monoclinic Tl2NiCo3F12 (C2/m) | r²SCAN+U | formation enthalpy: -2.19 eV atom⁻¹
monoclinic Y6As2PTe3 (C2/m) | r²SCAN+rVV10 | formation enthalpy: -1.79 eV atom⁻¹
triclinic tribarium tungstate (P1) | r2SCAN meta-GGA | formation enthalpy: -2.94 eV atom⁻¹
hexagonal Hf3Ti2Ga3 (P6_3/mcm) | r2SCAN meta-GGA | formation enthalpy: -0.56 eV atom⁻¹